First-principles data

1. AuMn (Pm-3m, #221): SevenNet-l3i5 (machine-learned potential) (remark: not the ground state) shear modulus (Hill average) 13.96 GPa, Young's modulus (Hill average) 40.51 GPa, elastic constant C11 136.6 GPa, elastic constant C12 135.7 GPa, elastic constant C44 44.25 GPa, Poisson's ratio (Hill average) 0.450
2. WMo2S4TeSe, two-dimensional (2D) nanosheet, biaxially strained in plane by +1.5%: PBEsol computed smallest direct gap 1.523 eV
3. NbAsI (P3m1, #156): r2SCAN (remark: doubtful: it includes the strain energy of another functional's geometry) formation energy -0.27 eV/atom
4. GeAs2STe3 (Imm2, #44), external pressure of 1 GPa: LDA volume 25.3 Å³/atom